DFT results

Crystal; Symmetry; Case; Theory; Remark; Result
an isolated pair of neutral Cr and Ag atoms; -; lowest electronic state found, relative to the separate atoms; scalar-relativistic r²SCAN; not checked against measurements; "interatomic potential energy U(r) at r = 2 Å 0.462 eV; interatomic potential energy U(r) at r = 2.2 Å -0.739 eV; interatomic potential energy U(r) at r = 2.4 Å -1.182 eV"
acid-hydrolytic rupture of the Si–N linkage of Si(OH)3-NH2 (a molecular model of silicon nitride) by H3O⁺ in aqueous media; -; 3 further explicit waters, etchant at 1 mol/L, associative path; DLPNO-CCSD(T)/CBS//B3LYP-D4 plus ωB97M-V/SMD solvation; this method missed its lab check; "ΔG of the reactant complex vs. separated reactants (25 °C) -9.5 kJ mol⁻¹; Gibbs energy of activation Δ‡G for TS1 measured from the isolated reactants (formation of the Si-O bond, 25 °C) -0.8 kJ mol⁻¹; free energy of intermediate 1 (adduct) at 25 °C with respect to the separated reactants -13.9 kJ mol⁻¹; ΔG of the second intermediate vs. separated reactants (adduct, 25 °C) 3.4 kJ mol⁻¹; ΔG‡ for Si-N bond cleavage via TS3 measured from the separated reactants at 25 °C 18.8 kJ mol⁻¹; Gibbs energy ΔG of the post-reactive complex relative to the reactants at infinite separation (25 °C) -72.9 kJ mol⁻¹"
amorphous InGaZnO4 quenched at 270 K/ps; -; "Ga atom (bonded to 5 O; 3.63 Å from the defect) at an O vacancy holding one H (charge -1; as H on metal; the missing O was bonded to 1 In and 3 Zn; nearest metals In at 1.6 Å, In at 1.8 Å, Zn at 2.0 Å, Zn at 3.6 Å and In at 3.9 Å)"; r²SCAN; "such values missed their lab check; a learned potential made the glass; metals trap two of the electrons, and in HSE06 such forms are almost never as stable as charge +1; includes a lasting rearrangement of the glass"; "⁷¹Ga NMR quadrupolar coupling parameter C_Q 16.2 MHz; EFG asymmetry parameter η 0.85"
diamond cubic silicon; Fd-3m, No. 227; Al_Si-Al_Si pair, in its lowest form at each charge; DD-r²SCAN; -; "lowest principal value of the elastic dipole tensor for q = -1, E_F = E_VBM (positive = expansive) 2.1 eV; middle of the three eigenvalues of the elastic dipole P, charge state q = -1, Fermi level pinned at the VBM, P > 0 for expansion 9.3 eV; most positive principal value of the elastic dipole tensor for charge state -1, Fermi level pinned at the VBM (positive for an expansive defect) 9.3 eV"
gas-phase dissociative ionization e⁻ + PCl2(SMe) → PCl(SMe)⁺ + Cl + 2 e⁻; -; -; r²SCAN-D4//ωB97X-D3(BJ); not checked against measurements; thermodynamic energy threshold E_thr at 0 K 10.79 eV
bare Cu2O(111); -; ordered monolayer of the carboxylic acid C7H6O2 (R-COOH → RCOO* + H*, R = phenyl, H* on a surface anion), 4.84 molecules per nm², 3 per cell; optB88-vdW on rev-vdW-DF2 geometries; "this kind of calculation missed its lab check; such changes were mostly too negative; a non-stoichiometric surface may be more stable; not every molecule is bonded to the surface; protons moved, so the layer isn't quite the equation's product; includes a rearrangement of the surface"; surface-dipole contribution to the work function change on coating (vacuum-level step, no band bending) -1.71 eV
HfO2; Pca21; C on O's site next to Ti on Hf's site, in its lowest form at each charge; HSE06; not checked against measurements; "relaxation volume of the defect with charge -2, electron chemical potential at the VBM 4.4 Å3; defect relaxation volume in charge state -2 at E_F = E_CBM 1.5 Å3; dE_f/dε_∥ ((001) biaxial strain, tension positive, charge state -2, E_F = E_VBM) -54 meV/%; ∂E_form/∂ε for [100] uniaxial loading with free lateral relaxation, tensile strain positive, charge -2, Fermi energy at the VBM 10 meV/%"
Al(NMe2)3 adsorbed on α-quartz SiO2(0001) with 9.7 geminal silanols per nm²; -; coverage 0.70 per nm², reacted: AlC6H20N3 (with H2 from the surface, on O); RPBE-D3//r²SCAN+rVV10; "the same calculation in r2SCAN+rVV10 missed its lab check; counts from the monomer, though the vapour can be largely dimers; other products may be lower"; energy of reactive adsorption from the gas phase, negative for exothermic adsorption -2.27 eV
a single Nb adatom on one layer of pseudomorphic Nb on W(110); -; -; PBEsol; "not checked against measurements; the added element's arrangement is assumed"; ΔE_hop, easy direction 0.278 eV
molybdenum; Im-3m, No. 229; slip by 1/2[1-11] on (110), under 3% compressive strain along the plane's normal, counting the work against that constant stress; RPBE on r²SCAN geometries; not checked against measurements; unstable stacking-fault energy, relaxed only along the normal 1598 mJ/m²
gas-phase electron-impact dissociative ionization SbO2 + e⁻ → O⁺ + SbO + 2e⁻; -; -; B2GP-PLYP-D3(BJ)//ωB97X-D3(BJ); not checked against measurements; thermodynamic energy threshold E_thr at 0 K 16.53 eV
SiFI adsorbed on Si-terminated tetragonal WSi2(112); -; -; rev-vdW-DF2; -; "shortest silicon-silicon bond from adsorbate to surface 2.28 Å; shortest Si-W distance (adsorbate Si, surface W) 2.52 Å; d(F–Si) in the adsorbate 1.62 Å; d(Si–I) in the adsorbate 2.50 Å"
beta-silicon nitride; -; Hf_Si, in its lowest form at each charge; HSE06; "the supercell may bias an open shell's anisotropy; not checked against measurements"; "lowest principal value of the elastic dipole tensor for q = -1, E_F = E_VBM (positive = expansive) 12.9 eV; middle of the three eigenvalues of the elastic dipole P, charge state q = -1, Fermi level pinned at the VBM, P > 0 for expansion 25.5 eV; most positive principal value of the elastic dipole tensor for charge state -1, Fermi level pinned at the VBM (positive for an expansive defect) 28.2 eV"
gas-phase dissociative electron attachment e⁻ + SiH2(OtBu) → SiH2⁻ + OtBu; -; -; r²SCAN-D4//ωB97X-D3(BJ); not checked against measurements; thermodynamic energy threshold E_thr at 0 K 2.53 eV
amorphous multicomponent oxide with In, Ga and Zn cations in a mole ratio of 1:1:2; -; "O atom (bonded to 3 In; to 3 In and 1 Zn without the defect; 2.02 Å from the defect) at an O vacancy (charge +2; the missing O was bonded to 2 In and 2 Zn; nearest metals In at 2.0 Å, Zn at 2.4 Å, In at 2.5 Å, Zn at 3.2 Å and Zn at 3.3 Å)"; r²SCAN; "not checked against measurements; a learned potential made the glass; includes a lasting rearrangement of the glass; without the cell's charged background, about 0.2 eV higher per unit of positive charge; with the core hole its sign may differ"; "initial-state contribution to the O 1s binding energy shift from the average over O atoms in the defect-free film 0.30 eV; defect-induced initial-state shift in the O 1s binding energy of the same atom 0.06 eV"
reaction Ir(Me-amd)(CO)2* + O* → Ir(CH3NC(CH3)NCH2)(CO)2* + OH* on Ir(111); -; Me-amd: N,N'-dimethylacetamidinate; harmonic transition-state theory on optB88-vdW//rev-vdW-DF2; the same calculation in rev-vdW-DF2 missed its lab check on barriers; "log10 of the forward rate constant in s⁻¹ at 200 °C, per site at unit coverages -0.3; log10 of the forward rate constant in s⁻¹ at 300 °C, per site at unit coverages 1.8; log10 of the forward rate constant in s⁻¹ at 400 °C, per site at unit coverages 3.3; log10(k_rev/s⁻¹) at 300 °C, per site at unit coverages 4.3"
surface reaction BC(ads) → B(ads) + C(ads) on Ru(0001); -; -; rev-vdW-DF2; this method missed its lab check; energy barrier for the surface reaction from the adsorbed initial state 0.91 eV
cubic zinc sulphide; -; V_S-O_S pair, in the lowest form on its migration path; HSE06; not checked against measurements; "lowest principal value of the elastic dipole tensor for q = +2, E_F = E_VBM (positive = expansive) -0.5 eV; middle of the three eigenvalues of the elastic dipole P, charge state q = +2, Fermi level pinned at the VBM, P > 0 for expansion -0.1 eV; most positive principal value of the elastic dipole tensor for charge state +2, Fermi level pinned at the VBM (positive for an expansive defect) 2.9 eV"
amorphous Hf2Si2O5N2; -; reaction Si-O + H2O → Si-OH + H-O of one molecule with one Si-O bond, at one 1.59 Å bond picked as typical, with the attacked Si bonded to 4 O, and the leaving O to 1 Si and 1 Hf at an angle of 129° to the bond; rev-vdW-DF2 on r²SCAN+rVV10 geometries; "the same calculation in r2SCAN+rVV10 missed its lab check on reaction energies; a learned potential made the glass; other bonds change too; the search is unsure in glasses with a metal; the attacked bond doesn't fully break"; energy of reaction from the separated gas molecule and glass, negative when energetically favored 0.15 eV
the first transition state in the aqueous cleavage of the Si-O bond of Si(CH3)3-OSi(OH)3 (a cluster model of a silylated oxide or low-k film) by HF2⁻; -; "3 further explicit waters, etchant at 1 mol/L, associative path; at this point: Si-F forms and 2 H transfers"; B3LYP-D4/C-PCM; -; "length of the Si–O bond to the leaving group 1.799 Å; imaginary frequency magnitude 91 1/cm; silicon–fluorine separation along the forming bond 2.128 Å; angle of the bond being formed to the leaving-group bond 172 °"
proton dissociation step [Ga(C6H5O2)(H2O)4]^2+ <=> [Ga(C6H4O2)(H2O)4]^+ + H^+ in water; -; ligand, in any protonation state: catecholate; PBE0-D3(BJ)/SMD//B3LYP-D4 with no outer waters and a literature proton hydration energy; "the same calculation in ωB97M-V/SMD missed its lab check; the method's mean absolute error on like measurements is 4.1 log units"; acid dissociation constant (pKa) at 25 °C -3.7
amorphous In-Ga-Zn oxide (In:Ga:Zn = 2:1:1); -; "In atom (bonded to 5 O and 1 H; to 5 O without the defect; 2.24 Å from the defect) at an O vacancy holding one H (charge -1; as H on metal; the missing O was bonded to 3 In and 1 Zn; nearest metals Zn at 1.9 Å, In at 2.2 Å, In at 2.2 Å, In at 2.8 Å and Zn at 3.5 Å)"; HSE06 on r²SCAN geometries; "such values missed their lab check, which had only other elements; a learned potential made the glass; it may ionize in a larger cell; metals trap two of the electrons, and in HSE06 such forms are almost never as stable as charge +1"; indium-115 quadrupolar coupling C_Q 239 MHz
amorphous multicomponent oxide with In, Ga and Zn cations in a mole ratio of 2:3:1; -; "O atom (bonded to 2 Ga and 1 Zn; 3.96 Å from the defect) at an O vacancy (charge 0; the missing O was bonded to 2 In and 1 Ga; nearest metals In at 2.2 Å, In at 2.3 Å, Ga at 2.9 Å, In at 3.0 Å and Zn at 3.4 Å)"; HSE06 on r²SCAN geometries; "such values missed their lab check; a learned potential made the glass; it may ionize in a larger cell"; C_Q(¹⁷O) 6.40 MHz
cubic boron nitride; -; Sn_B; HSE06; "a lower state may be missing; a further charge may be stable; this method missed its lab check"; "most positive stable charge 1 e; lower end of the stable charge-state range 0.00 e"